We ran DD-PBE0 on HSE06 geometries on a defect pair of a N substitutional on O and a N substitutional on O in B1 magnesia (charge -1, spin 1/2, about D2h symmetry, nucleus: Mg with 5 O at 2.11 to 2.13 Å and 1 N at 2.12 Å, 2.12 Å from the atom with the most spin, mean of 4 alike) and found that its C_Q(²⁵Mg) is -3.95 MHz and its Voronoi spin population of the atom is 0.014 electrons.